We ran PBEsol on HSE06 geometries on a C atom occupying an O lattice site paired with a Cu interstitial defect in alpha-quartz silicon(IV) oxide (charge 0, spin 1/2, about C1 symmetry, nucleus: O with 2 Si at 1.60 to 1.63 Å, 2.77 Å from the atom with the most spin) and found that its isotropic ¹⁷O hyperfine coupling a is -15.4 MHz, its axial ¹⁷O hyperfine coupling b (A∥ = a + 2b) is -4.09 MHz, its quadrupole coupling eQVzz/h of ¹⁷O is -4.75 MHz and its net spin on the atom (in its Voronoi cell) is 0.028 electrons.